Calculated properties

When the transition state of the gas-phase protolysis SnCl4 + (CH3)3CNH2 → Sn((CH3)3CNH)Cl3 + HCl (singlet path) is calculated with ωB97X-D3(BJ), the Sn···Cl separation in the bond undergoing cleavage is 3.38 Å, the Mayer bond order (MBO) of the Sn–Cl bond being broken is 0.16, the H···N separation in the bond undergoing cleavage is 1.38 Å, the Mayer bond order (MBO) of the H–N bond being broken is 0.28, the Sn-N distance (forming bond) is 2.04 Å and the Sn–N Mayer bond order (forming bond) is 0.82.